Calculated properties

Cs2PdBi2 (space group P4/mmm) | PBE | volume 47.5 Å3/atom